When a 2D form of Nb₂CO₂ (biaxially strained in plane by +2%) is calculated with PW91, the DOS within ~0.2 eV of E_F is 0.199 states/eV per atom.